DFT results

HSE06 run on orthorhombic MnMg₂N₃ (space group No. 36) finished: calculated VBM–CBM gap = 1.85 eV
r2SCAN+rVV10, harmonic run on orthorhombic AuKO₂ (space group No. 63) finished: lowest optical phonon frequency ω_opt(Γ) in r2SCAN (< 0 if imaginary) = 71 cm-1, r2SCAN wavenumber of the highest optical mode at Γ excluding the non-analytical term = 614 cm-1, r2SCAN minimum phonon frequency ω_min over cell-doubling modes (< 0 if imaginary) = 18 cm-1, largest imaginary phonon frequency (r2SCAN, given as negative, 0 if none) = 0 cm-1, max. phonon freq. (r2SCAN) = 690 cm-1, mean phonon wavenumber at the r²SCAN level = 293 cm-1
HSE06 run on orthorhombic ZnBaOS (space group No. 63) finished: formation energy = -1.93 eV/atom
r2SCAN run on orthorhombic TlLi₅S₄ (space group No. 25) finished: magnetic moment = 0.00 μB/atom